r2SCAN+rVV10 gives Bi$_{2}$PoTe$_{2}$ (C2/m, monoclinic) a formation energy from the elements of -0.2 eV/atom.

DFT-r2SCAN predicts that HfTi$_{2}$O$_{6}$ (Pca2$_{1}$, orthorhombic) has a formation energy from the elements of -3.5 eV/atom.

DFT-r2SCAN predicts that BaZn$_{4}$O$_{5}$ (Pmn2$_{1}$, orthorhombic) has a formation energy from the elements of -1.8 eV/atom.

DFT-r2SCAN predicts that Na$_{2}$Fe$_{2}$Ru$_{2}$O$_{9}$ (P$\bar{3}$c1, trigonal) has a formation energy from the elements of -1.4 eV/atom.

DFT-r2SCAN gives Cu$_{2}$MoO$_{4}$F$_{2}$ (Pbcn, orthorhombic) a formation energy from the elements of -1.7 eV/atom.

DFT-r2SCAN gives V$_{5}$Ru$_{2}$Pt$_{3}$ (Cmmm, orthorhombic) a formation energy from the elements of -0.5 eV/atom.

DFT-r2SCAN gives Fe7GaAl4 (P-3m1) a formation energy from the elements of -0.2 eV/atom.

DFT-r2SCAN gives Ni4Si3 (I-43d) a formation energy from the elements of -0.3 eV/atom.